Computed values

r2SCAN+D4 gives PNH₃Cl₃ (P2₁/m, No. 11) (spin-unpolarized) a formation enthalpy of -0.59 eV atom⁻¹.

r²SCAN gives NaMnS2 (I-42d) a calculated density of 2.82 g/cm^3 and a cohesive energy of 3.57 eV atom⁻¹.

GGA-PBE gives BaCu₂As₂ (I4/mmm, No. 139) a mean atomic volume of 20.9 Å³ per atom.

r2SCAN+U predicts that Cs2CrTiCl6 (P2/c) has a formation enthalpy of -1.95 eV atom⁻¹.